First-principles data

## OH-terminated amorphous SiO2 (4.1 OH nm⁻²), bis(ethylcyclopentadienyl)ruthenium adsorbed on a full inhibitor layer of CF3COOH (bound by CF3COOH + OH* → C2O2F3* + H2O; 3.4 per nm²), less one molecule per cell,, surface cell area 1.45 nm², p = 10 Pa
transition-state theory on optB88-vdW//r2SCAN+rVV10 results
remark: not checked against measurements; one patch of a glass that a learned potential made; the slab has a lower form; with estimated vibrations
log10 of the equilibrium fractional coverage by the intact molecule, ignoring reactions (250 °C): -4.2

## bare Cu(111), trimethoxy(phenyl)silane adsorbed, 1.48 nm² cell, gas at 10 Pa
transition-state theory on optB88-vdW//r2SCAN+rVV10 results
remark: not checked against measurements
log10 of the equilibrium fractional coverage by the intact molecule, ignoring reactions (250 °C): -6.9

## amorphous Si3N4 with 4.3×10¹⁴ cm⁻² NH2 and 4.3×10¹⁴ cm⁻² NH, dicarbonyl(cyclopentadienyl)(ethyl)ruthenium adsorbed on a full inhibitor layer of acetic acid (bound by AcOH + NH2* → C2H3O2* + NH3; 4.3 per nm²), surface cell area 1.16 nm², p = 10 Pa
transition-state theory on HSE06-D3(BJ)//r2SCAN+rVV10 results
remark: not checked against measurements; one patch of a glass that a learned potential made; the slab has a lower form; with estimated vibrations
log10 of the equilibrium fractional coverage by the intact molecule, ignoring reactions (250 °C): -6.8

## clean Ru(0001), bis(cyclopentadienyl)ruthenium adsorbed on a full inhibitor layer of aniline (bound by aniline → C6H6N* + ½ H2; 1.9 per nm²), surface cell area 1.57 nm², p = 10 Pa
transition-state theory on optB88-vdW//r2SCAN+rVV10 results
remark: not checked against measurements; with estimated vibrations
log10 of the equilibrium fractional coverage by the intact molecule, ignoring reactions (250 °C): -3.9

## bare W(110), (cyclopentadienyl)trimethoxohafnium adsorbed on a full inhibitor layer of (dimethylamino)trimethylsilane (bound by SiMe3(NMe2) → SiC5H14N* + ½ H2; 2.0 per nm²), less one molecule per cell,, 1.48 nm² cell, gas at 10 Pa
transition-state theory on optB88-vdW//r2SCAN+rVV10 results
remark: not checked against measurements; with estimated vibrations
log10 of the equilibrium fractional coverage by the intact molecule, ignoring reactions (250 °C): 0.0